Relaxed structures from a DFT study of Hf on Si's site at the Frank partial of interstitial type in Si (Fd-3m)

They can include metastable forms and reference structures, such as a clean host or a free molecule. Learned potentials proposed many of the starting structures, and made any amorphous part.

The defect in the dipole's cell (HfSi623, charge +1, net moment 1 μB), relaxed in r2SCAN:
624
Lattice="20.0514 -20.3168 -0.0005 20.2121 20.3168 -0.0013 0 0 15.3992" pbc="T T T"
Si 25.362 -12.398 0.018
Si 18.66 -9.753 0.019
Si 14.134 -9.147 0.008
Si 20.909 -9.007 0.037
Si 14.145 -6.758 0.044
Si 30.044 6.566 0.018
Si 25.576 6.786 0.038
Si 18.805 9.023 0.035
Si 25.592 9.181 0.002
Si 21.053 9.773 0.016
Si 14.34 12.394 0.013
Si 25.378 -10.055 0.053
Si 27.664 -9.532 0.094
Si 27.66 -7.15 0.104
Si 20.934 -6.655 0.074
Si 29.927 -6.581 0.107
Si 23.215 -5.971 0.09
Si 16.381 -5.89 0.066
Si 29.955 -4.187 0.12
Si 23.26 -3.592 0.128
Si 16.392 -3.511 0.115
Si 25.554 -2.89 0.146
Si 11.804 -2.808 0.121
Si 18.673 -2.734 0.122
Si 21.053 2.751 0.12
Si 27.942 2.855 0.124
Si 23.334 3.532 0.109
Si 16.462 3.603 0.134
Si 23.342 5.913 0.063
Si 16.504 5.978 0.094
Si 9.782 6.555 0.126
Si 18.783 6.671 0.074
Si 12.047 7.135 0.112
Si 12.045 9.516 0.092
Si 14.329 10.051 0.052
Si 18.724 -0.363 0.185
Si 21.003 0.379 0.181
Si 14.173 2.894 0.163
Si 9.761 4.159 0.173
Si 25.536 -0.458 0.257
Si 27.847 0.202 0.324
Si 14.18 0.474 0.276
Si 11.917 -0.294 0.426
Hf 30.322 1.58 1.244
Si 8.293 -1.335 1.472
Si 6.004 -1.136 1.599
Si 35.731 -1.865 1.742
Si 33.613 -0.964 1.661
Si 5.938 1.125 1.655
Si 33.063 1.307 1.688
Si 3.825 1.954 1.741
Si 37.764 1.978 1.738
Si 22.075 18.35 1.734
Si 19.707 -19.146 1.755
Si 17.568 -15.996 1.844
Si 6.387 -4.765 1.841
Si 8.504 -3.63 1.841
Si 22.126 16.009 1.835
Si 19.928 19.162 1.754
Si 24.119 -16.065 1.871
Si 19.762 -15.201 1.859
Si 26.446 -13.257 1.942
Si 13.139 -13.087 1.888
Si 19.761 -12.869 1.901
Si 15.319 -12.173 1.899
Si 21.997 -12.142 1.919
Si 15.304 -9.829 1.932
Si 10.821 -9.56 1.899
Si 17.529 -8.993 1.949
Si 10.864 -7.181 1.891
Si 33.327 -4.751 1.893
Si 35.595 -4.19 1.864
Si 31.481 3.774 1.924
Si 6.364 4.735 1.897
Si 33.49 4.94 1.855
Si 28.847 7.219 1.913
Si 22.203 9.033 1.943
Si 28.901 9.603 1.896
Si 24.431 9.889 1.923
Si 17.707 12.159 1.915
Si 24.436 12.248 1.886
Si 19.94 12.889 1.895
Si 13.256 13.243 1.941
Si 26.619 13.225 1.867
Si 19.93 15.221 1.853
Si 28.746 -10.449 2.023
Si 22.023 -9.804 1.959
Si 24.3 -9.178 1.979
Si 31.006 -7.506 2.023
Si 24.327 -6.811 2.012
Si 17.537 -6.637 1.988
Si 26.612 -6.195 2.032
Si 12.987 -6.021 1.973
Si 19.799 -5.871 2.003
Si 12.974 -3.587 2.036
Si 19.829 -3.51 2.042
Si 15.236 -2.731 2.047
Si 24.484 2.748 2.043
Si 19.898 3.531 2.041
Si 26.744 3.612 2.035
Si 19.927 5.895 2.002
Si 26.73 6.051 1.968
Si 13.115 6.203 2.041
Si 22.189 6.671 1.984
Si 15.396 6.824 2.016
Si 8.699 7.489 2.036
Si 15.417 9.186 1.979
Si 17.69 9.822 1.957
Si 10.961 10.432 2.02
Si 26.663 -3.777 2.062
Si 28.963 -3.165 2.082
Si 22.118 -2.785 2.056
Si 22.149 -0.41 2.111
Si 17.582 0.424 2.117
Si 17.608 2.799 2.061
Si 10.796 3.154 2.133
Si 13.077 3.797 2.078
Si 15.312 -0.337 2.173
Si 24.421 0.354 2.164
Si 28.926 -0.711 2.357
Si 10.875 0.718 2.426
Si 8.819 -0.065 3.335
Si 31.021 0.188 3.352
Si 5.026 -1.926 3.545
Si 34.503 1.94 3.472
Si 32.536 -1.602 3.613
Si 2.869 -1.159 3.649
Si 36.691 1.188 3.619
Si 7.14 1.595 3.576
Si 20.731 -18.342 3.681
Si 36.806 -1.125 3.652
Si 2.82 1.154 3.664
Si 18.896 18.366 3.673
Si 20.834 -16.001 3.779
Si 23.051 -15.264 3.798
Si 16.5 -15.22 3.785
Si 23.084 -12.95 3.841
Si 16.448 -12.896 3.821
Si 18.66 -12.091 3.833
Si 11.966 -10.204 3.83
Si 9.712 -6.532 3.807
Si 5.181 -4.216 3.756
Si 9.729 -4.142 3.789
Si 32.257 -3.891 3.82
Si 7.446 3.878 3.819
Si 30.037 4.181 3.777
Si 34.553 4.23 3.791
Si 30.013 6.58 3.815
Si 32.142 7.752 3.814
Si 27.75 10.253 3.822
Si 21.054 12.114 3.823
Si 27.791 12.619 3.798
Si 23.267 12.921 3.807
Si 16.613 12.974 3.83
Si 23.224 15.243 3.765
Si 16.63 15.294 3.779
Si 18.849 16.021 3.77
Si 25.364 -12.395 3.867
Si 25.381 -10.051 3.902
Si 18.664 -9.75 3.871
Si 27.666 -9.525 3.943
Si 14.132 -9.146 3.86
Si 20.913 -9.004 3.888
Si 14.144 -6.757 3.896
Si 20.937 -6.653 3.924
Si 23.218 -5.967 3.94
Si 16.381 -5.889 3.917
Si 27.953 2.831 3.941
Si 23.34 5.914 3.913
Si 16.504 5.978 3.944
Si 18.783 6.671 3.923
Si 25.574 6.789 3.892
Si 18.805 9.022 3.884
Si 25.591 9.183 3.851
Si 12.045 9.517 3.942
Si 21.053 9.773 3.865
Si 14.33 10.049 3.903
Si 14.342 12.391 3.866
Si 27.663 -7.141 3.956
Si 29.927 -6.566 3.959
Si 29.948 -4.166 4
Si 23.264 -3.591 3.975
Si 16.392 -3.511 3.965
Si 25.557 -2.888 3.997
Si 11.803 -2.807 3.97
Si 18.673 -2.734 3.971
Si 18.725 -0.363 4.033
Si 21.005 0.38 4.028
Si 21.052 2.752 3.97
Si 14.173 2.893 4.012
Si 23.332 3.534 3.961
Si 16.462 3.603 3.983
Si 9.76 4.159 4.023
Si 9.782 6.555 3.976
Si 12.047 7.136 3.962
Si 25.575 -0.468 4.098
Si 14.179 0.473 4.125
Si 27.86 0.304 4.22
Si 11.915 -0.293 4.276
Si 8.292 -1.334 5.323
Si 6.004 -1.137 5.448
Si 31.415 1.388 5.396
Si 33.735 -1.09 5.533
Si 5.935 1.124 5.505
Si 33.7 1.175 5.473
Si 19.69 -19.143 5.588
Si 35.838 -1.94 5.589
Si 3.823 1.954 5.59
Si 37.743 1.984 5.56
Si 22.066 18.352 5.579
Si 19.915 19.163 5.595
Si 24.118 -16.065 5.72
Si 17.577 -15.993 5.702
Si 19.769 -15.203 5.713
Si 13.1 -13.184 5.732
Si 15.282 -12.214 5.747
Si 10.862 -7.179 5.743
Si 6.387 -4.765 5.691
Si 33.341 -4.739 5.748
Si 35.63 -4.241 5.717
Si 8.504 -3.629 5.692
Si 31.219 3.683 5.713
Si 6.364 4.736 5.747
Si 33.333 4.811 5.703
Si 28.902 9.601 5.744
Si 24.437 12.247 5.736
Si 19.941 12.887 5.743
Si 26.619 13.225 5.719
Si 19.93 15.219 5.698
Si 22.125 16.01 5.683
Si 26.446 -13.256 5.791
Si 19.764 -12.87 5.753
Si 21.998 -12.144 5.77
Si 15.287 -9.858 5.781
Si 22.021 -9.808 5.809
Si 10.818 -9.556 5.753
Si 24.296 -9.184 5.83
Si 17.516 -9.008 5.798
Si 17.531 -6.647 5.837
Si 12.985 -6.02 5.824
Si 26.741 6.048 5.815
Si 22.189 6.671 5.834
Si 28.858 7.219 5.752
Si 22.203 9.033 5.793
Si 15.418 9.186 5.83
Si 17.691 9.824 5.804
Si 24.432 9.889 5.774
Si 17.706 12.162 5.759
Si 13.259 13.252 5.789
Si 28.747 -10.446 5.872
Si 31.008 -7.499 5.873
Si 24.318 -6.82 5.862
Si 26.598 -6.206 5.884
Si 19.795 -5.876 5.852
Si 26.636 -3.798 5.916
Si 12.973 -3.586 5.886
Si 19.828 -3.513 5.89
Si 22.118 -2.785 5.902
Si 15.235 -2.731 5.897
Si 24.499 2.748 5.883
Si 17.607 2.799 5.91
Si 19.897 3.531 5.891
Si 26.766 3.61 5.87
Si 13.077 3.796 5.928
Si 19.927 5.894 5.851
Si 13.116 6.202 5.89
Si 15.397 6.823 5.866
Si 8.699 7.491 5.885
Si 10.962 10.437 5.868
Si 28.913 -3.155 5.956
Si 22.154 -0.409 5.952
Si 15.312 -0.337 6.022
Si 17.581 0.423 5.965
Si 24.43 0.352 5.995
Si 10.796 3.153 5.983
Si 28.838 -0.714 6.246
Si 10.872 0.717 6.278
Si 8.813 -0.063 7.187
Si 30.864 0.066 7.203
Si 5.023 -1.928 7.394
Si 32.541 -1.587 7.447
Si 7.13 1.595 7.429
Si 34.655 1.953 7.434
Si 20.715 -18.344 7.526
Si 2.865 -1.159 7.495
Si 36.831 -1.138 7.518
Si 2.808 1.154 7.51
Si 36.802 1.176 7.51
Si 18.917 18.357 7.532
Si 20.836 -16.004 7.632
Si 16.479 -15.217 7.626
Si 5.181 -4.217 7.607
Si 9.728 -4.141 7.641
Si 29.973 4.185 7.648
Si 34.524 4.244 7.62
Si 27.792 12.616 7.649
Si 23.225 15.242 7.614
Si 16.647 15.273 7.644
Si 18.861 16.014 7.623
Si 23.052 -15.268 7.65
Si 23.083 -12.953 7.692
Si 16.443 -12.896 7.667
Si 25.363 -12.397 7.717
Si 18.655 -12.093 7.68
Si 11.966 -10.218 7.675
Si 18.659 -9.753 7.72
Si 14.127 -9.153 7.708
Si 20.908 -9.008 7.737
Si 14.143 -6.763 7.745
Si 9.711 -6.531 7.658
Si 32.256 -3.876 7.663
Si 7.445 3.877 7.669
Si 30.002 6.572 7.669
Si 25.578 6.785 7.739
Si 32.135 7.735 7.657
Si 18.806 9.023 7.732
Si 25.592 9.179 7.702
Si 21.055 9.772 7.715
Si 27.751 10.25 7.673
Si 21.055 12.113 7.672
Si 14.343 12.394 7.714
Si 23.268 12.92 7.657
Si 16.62 12.959 7.686
Si 25.379 -10.054 7.752
Si 27.664 -9.528 7.793
Si 27.661 -7.146 7.805
Si 20.931 -6.657 7.773
Si 29.925 -6.567 7.81
Si 23.21 -5.973 7.79
Si 16.378 -5.893 7.765
Si 29.945 -4.17 7.846
Si 23.253 -3.597 7.826
Si 16.391 -3.513 7.813
Si 25.538 -2.89 7.848
Si 11.803 -2.807 7.821
Si 18.671 -2.735 7.819
Si 21.055 2.751 7.816
Si 27.916 2.824 7.81
Si 23.338 3.531 7.804
Si 16.463 3.602 7.834
Si 23.344 5.912 7.761
Si 16.506 5.977 7.793
Si 9.781 6.554 7.825
Si 18.785 6.671 7.773
Si 12.047 7.134 7.81
Si 12.046 9.515 7.789
Si 14.329 10.05 7.752
Si 18.725 -0.364 7.878
Si 21.003 0.379 7.87
Si 14.174 2.893 7.862
Si 9.759 4.158 7.872
Si 25.531 -0.468 7.957
Si 14.18 0.473 7.975
Si 11.915 -0.294 8.126
Si 27.787 0.301 8.086
Si 8.285 -1.335 9.173
Si 31.379 1.357 9.169
Si 5.996 -1.136 9.299
Si 33.662 1.153 9.326
Si 35.837 -1.944 9.446
Si 33.729 -1.109 9.38
Si 5.919 1.125 9.358
Si 3.801 1.951 9.447
Si 22.078 18.35 9.433
Si 19.724 -19.145 9.464
Si 17.565 -15.991 9.545
Si 6.386 -4.769 9.544
Si 8.501 -3.629 9.542
Si 37.79 1.984 9.455
Si 31.206 3.653 9.539
Si 33.317 4.795 9.549
Si 22.131 16.008 9.534
Si 19.931 19.161 9.453
Si 24.118 -16.069 9.571
Si 19.76 -15.203 9.559
Si 26.444 -13.259 9.641
Si 13.093 -13.197 9.576
Si 19.76 -12.872 9.601
Si 15.274 -12.221 9.594
Si 21.994 -12.147 9.619
Si 15.282 -9.865 9.629
Si 10.818 -9.565 9.599
Si 17.511 -9.013 9.647
Si 10.863 -7.186 9.592
Si 33.335 -4.737 9.591
Si 35.627 -4.246 9.565
Si 6.363 4.732 9.597
Si 28.851 7.215 9.605
Si 22.206 9.032 9.644
Si 28.9 9.595 9.599
Si 24.435 9.886 9.626
Si 17.711 12.153 9.614
Si 24.437 12.245 9.588
Si 19.944 12.884 9.595
Si 26.622 13.218 9.573
Si 13.257 13.252 9.636
Si 19.938 15.216 9.552
Si 28.745 -10.451 9.721
Si 22.016 -9.812 9.658
Si 24.291 -9.189 9.679
Si 31.009 -7.512 9.716
Si 24.311 -6.827 9.711
Si 17.526 -6.652 9.686
Si 26.591 -6.215 9.732
Si 12.985 -6.024 9.673
Si 19.788 -5.881 9.701
Si 12.974 -3.589 9.735
Si 19.819 -3.518 9.74
Si 15.237 -2.732 9.746
Si 24.483 2.744 9.74
Si 19.903 3.531 9.741
Si 26.742 3.605 9.724
Si 19.93 5.896 9.702
Si 26.735 6.044 9.67
Si 13.115 6.202 9.739
Si 22.195 6.669 9.685
Si 15.397 6.821 9.714
Si 8.697 7.487 9.735
Si 15.419 9.183 9.677
Si 17.692 9.817 9.655
Si 10.962 10.428 9.715
Si 26.626 -3.809 9.76
Si 28.904 -3.172 9.799
Si 22.106 -2.79 9.753
Si 22.128 -0.413 9.806
Si 24.39 0.347 9.849
Si 17.584 0.423 9.814
Si 17.612 2.799 9.761
Si 10.796 3.153 9.832
Si 13.077 3.796 9.777
Si 15.314 -0.338 9.871
Si 28.82 -0.734 10.067
Si 10.874 0.717 10.126
Si 8.815 -0.063 11.032
Si 30.845 0.075 11.01
Si 5.02 -1.925 11.248
Si 32.522 -1.585 11.294
Si 7.134 1.595 11.272
Si 34.606 1.938 11.295
Si 20.707 -18.347 11.412
Si 2.862 -1.159 11.355
Si 36.839 -1.139 11.366
Si 2.802 1.154 11.381
Si 36.767 1.174 11.368
Si 18.923 18.356 11.383
Si 20.832 -16.005 11.478
Si 23.05 -15.27 11.497
Si 16.472 -15.223 11.474
Si 23.08 -12.956 11.541
Si 16.437 -12.902 11.514
Si 18.65 -12.098 11.529
Si 11.966 -10.223 11.523
Si 9.713 -6.534 11.506
Si 5.179 -4.215 11.458
Si 9.729 -4.143 11.489
Si 32.25 -3.878 11.51
Si 7.446 3.877 11.518
Si 29.983 4.156 11.489
Si 34.516 4.234 11.464
Si 30.012 6.55 11.513
Si 32.136 7.729 11.503
Si 27.759 10.237 11.533
Si 21.054 12.113 11.526
Si 27.796 12.607 11.506
Si 23.266 12.921 11.509
Si 16.62 12.957 11.535
Si 23.223 15.243 11.468
Si 16.648 15.271 11.491
Si 18.861 16.013 11.471
Si 25.36 -12.402 11.566
Si 25.375 -10.059 11.601
Si 18.655 -9.757 11.568
Si 27.66 -9.535 11.641
Si 14.127 -9.156 11.557
Si 20.903 -9.013 11.586
Si 14.143 -6.764 11.594
Si 20.926 -6.662 11.622
Si 23.203 -5.981 11.638
Si 16.378 -5.894 11.616
Si 27.922 2.8 11.645
Si 23.347 5.913 11.617
Si 16.505 5.978 11.643
Si 18.784 6.671 11.624
Si 25.585 6.783 11.596
Si 18.805 9.024 11.586
Si 25.595 9.177 11.557
Si 12.045 9.514 11.639
Si 21.054 9.772 11.566
Si 14.33 10.045 11.598
Si 14.345 12.386 11.557
Si 27.655 -7.156 11.652
Si 29.924 -6.591 11.651
Si 29.941 -4.205 11.674
Si 23.243 -3.605 11.673
Si 16.391 -3.514 11.665
Si 25.527 -2.908 11.693
Si 11.804 -2.808 11.67
Si 18.671 -2.736 11.671
Si 18.721 -0.364 11.734
Si 20.998 0.379 11.729
Si 21.056 2.752 11.673
Si 14.174 2.894 11.711
Si 23.339 3.533 11.663
Si 16.463 3.603 11.683
Si 9.76 4.157 11.723
Si 9.781 6.553 11.675
Si 12.047 7.134 11.661
Si 25.506 -0.485 11.793
Si 14.181 0.474 11.824
Si 27.755 0.269 11.899
Si 11.917 -0.294 11.974
Si 8.292 -1.334 13.021
Si 31.328 1.298 13.03
Si 6.004 -1.136 13.148
Si 33.739 -1.11 13.213
Si 5.939 1.125 13.206
Si 33.623 1.155 13.212
Si 19.664 -19.144 13.335
Si 35.845 -1.944 13.289
Si 3.826 1.953 13.294
Si 37.706 1.978 13.34
Si 22.065 18.354 13.291
Si 19.913 19.162 13.315
Si 24.118 -16.065 13.421
Si 17.566 -15.997 13.388
Si 19.761 -15.208 13.406
Si 13.093 -13.2 13.423
Si 19.756 -12.877 13.449
Si 15.275 -12.223 13.443
Si 10.822 -9.564 13.446
Si 10.864 -7.184 13.441
Si 6.387 -4.764 13.391
Si 33.344 -4.757 13.422
Si 35.63 -4.245 13.409
Si 8.504 -3.629 13.39
Si 31.216 3.617 13.384
Si 6.363 4.735 13.447
Si 33.322 4.789 13.399
Si 24.436 12.247 13.437
Si 19.94 12.888 13.447
Si 26.618 13.225 13.419
Si 19.929 15.22 13.407
Si 22.123 16.011 13.387
Si 26.445 -13.257 13.491
Si 21.99 -12.153 13.468
Si 15.283 -9.865 13.479
Si 22.011 -9.819 13.507
Si 24.284 -9.2 13.528
Si 17.513 -9.013 13.497
Si 17.528 -6.651 13.537
Si 12.986 -6.023 13.522
Si 26.75 6.039 13.527
Si 22.19 6.67 13.534
Si 28.885 7.177 13.469
Si 22.203 9.033 13.494
Si 15.417 9.186 13.528
Si 28.915 9.574 13.461
Si 17.69 9.824 13.509
Si 24.432 9.889 13.474
Si 17.705 12.163 13.471
Si 13.261 13.239 13.477
Si 28.746 -10.45 13.571
Si 31.009 -7.51 13.567
Si 24.299 -6.841 13.56
Si 26.575 -6.24 13.581
Si 19.792 -5.88 13.552
Si 26.599 -3.845 13.605
Si 12.973 -3.588 13.585
Si 19.824 -3.516 13.592
Si 28.872 -3.253 13.615
Si 22.114 -2.788 13.605
Si 15.236 -2.732 13.596
Si 24.499 2.744 13.597
Si 17.607 2.799 13.611
Si 19.897 3.531 13.592
Si 26.773 3.6 13.558
Si 13.078 3.797 13.627
Si 19.927 5.895 13.552
Si 13.115 6.203 13.59
Si 15.396 6.823 13.565
Si 8.698 7.488 13.585
Si 10.962 10.43 13.567
Si 22.138 -0.412 13.661
Si 15.312 -0.337 13.722
Si 24.408 0.35 13.701
Si 17.581 0.423 13.667
Si 10.797 3.153 13.682
Si 28.775 -0.85 13.814
Si 10.877 0.717 13.975
Si 30.786 -0.159 14.766
Si 8.82 -0.065 14.884
Si 5.026 -1.926 15.095
Si 32.554 -1.65 15.117
Si 7.142 1.596 15.125
Si 20.729 -18.344 15.238
Si 2.87 -1.159 15.2
Si 36.802 -1.131 15.231
Si 2.819 1.154 15.216
Si 18.894 18.365 15.245
Si 20.832 -16.003 15.329
Si 23.05 -15.266 15.349
Si 16.491 -15.225 15.317
Si 5.18 -4.215 15.306
Si 9.729 -4.143 15.339
Si 32.273 -3.923 15.346
Si 36.645 1.178 15.26
Si 34.435 1.92 15.25
Si 34.541 4.226 15.297
Si 27.792 12.616 15.347
Si 23.224 15.244 15.315
Si 18.848 16.021 15.326
Si 23.082 -12.953 15.391
Si 16.441 -12.9 15.362
Si 18.654 -12.095 15.378
Si 11.969 -10.205 15.373
Si 9.713 -6.533 15.355
Si 7.447 3.878 15.368
Si 30.067 4.156 15.372
Si 32.16 7.75 15.358
Si 27.751 10.249 15.37
Si 21.053 12.115 15.375
Si 23.266 12.922 15.357
Si 16.612 12.974 15.394
Si 16.629 15.294 15.355
